Calculated properties

According to LDA, Ag2C (Fm-3m) has a DOS near E_F (about ±0.4 eV) of 0.544 states/eV per atom.

According to OFR2, Al4SbAs3 (Pm-3m) has a DOS near E_F (about ±0.4 eV) of 0.413 states/eV per atom.

At the PBEsol level, HfNiSi4 (C2/m) shows a DOS near E_F (about ±0.4 eV) of 0.356 states/eV per atom and a highest Γ-point phonon frequency of the simulation cell of 443.7 cm^-1.

According to r2SCAN, Mn2InB2 (Cmmm) has a DOS near E_F (about ±0.4 eV) of 0.550 states/eV per atom and a highest Γ-point phonon frequency of the simulation cell of 926.9 cm^-1.

At the LDA level, AgNi5 (Cmmm) shows a DOS near E_F (about ±0.4 eV) of 1.605 states/eV per atom, a spin polarisation of the electronic states near the Fermi level of -54.46 % and a largest local spin magnetic moment μ_spin of 0.536 μ_B.

At the optB86b-vdW level, MgNi2AsP (Fmm2) shows a DOS near E_F (about ±0.4 eV) of 0.464 states/eV per atom.

At the PBEsol level, RbNbF3 (Pm-3m) (fixed RbVF3 cell) (remark: doubtful: a missing or small moment may come from starting with too little spin, or none) shows a DOS near E_F (about ±0.4 eV) of 0.801 states/eV per atom.

According to HSE12s, Ca3Fe2PbO9 (P-3m1) (remark: doubtful: it relaxed to a cell whose proportions differ from the given one's by over 8%) has a DOS near E_F (about ±0.4 eV) of 0.073 states/eV per atom, a spin polarisation of the electronic states near the Fermi level of 99.74 % and a largest local spin magnetic moment μ_spin of 3.808 μ_B.

At the r2SCAN level, RhZr2 (I4/mcm) shows a DOS near E_F (about ±0.4 eV) of 1.170 states/eV per atom.

According to PBEsol, Y2HfZrSb2 (Immm) has a DOS near E_F (about ±0.4 eV) of 0.903 states/eV per atom, a highest Γ-point phonon frequency of the simulation cell of 212.9 cm^-1 and an YZrSb–YHfSb mixing energy (I4/mmm endmembers as reference) of 0.432 meV per atom.

At the PBEsol level, Nb3W (Pm-3n) shows a DOS near E_F (about ±0.4 eV) of 1.189 states/eV per atom.

According to r²SCAN+rVV10, PtNi5 (P2/m) has a DOS near E_F (about ±0.4 eV) of 1.149 states/eV per atom, a spin polarisation of the electronic states near the Fermi level of -73.47 % and a largest local spin magnetic moment μ_spin of 0.860 μ_B.

At the PBEsol level, La3Ni2O6 (I4/mmm) shows a DOS near E_F (about ±0.4 eV) of 0.481 states/eV per atom.

At the r2SCAN level, Au2Ag8InSn (Cm) shows a DOS near E_F (about ±0.4 eV) of 0.265 states/eV per atom, an arithmetic mean of the Voigt and Reuss shear moduli of 23.66 GPa, a Young's modulus (Voigt–Reuss–Hill average) of 65.66 GPa, a highest Γ-point phonon frequency of the simulation cell of 169.0 cm^-1, an AuAg4Sn–AuAg4In mixing energy (Amm2 endmembers as reference) of 0.099 meV per atom and a ν_H of 0.388.

At the PBEsol level, V3Zn6Al2Ga (C2/m) shows a DOS near E_F (about ±0.4 eV) of 0.407 states/eV per atom.

At the r2SCAN level, CuAl5 (I4/mcm) shows a DOS near E_F (about ±0.4 eV) of 0.324 states/eV per atom.